Simulation summary

MgScPd5Pt (space group No. 24) was studied in GGA-PBEsol, where its density of states within about 0.4 eV of the Fermi level equals 0.832 states/eV per atom and its energy of mixing from MgScPd6 and MgScPt6 in the P4/mmm structure equals -2.182 meV/atom.
Pd2AgSn (space group No. 123) was studied in HSE, where its density of states within about 0.4 eV of the Fermi level equals 0.381 states/eV per atom.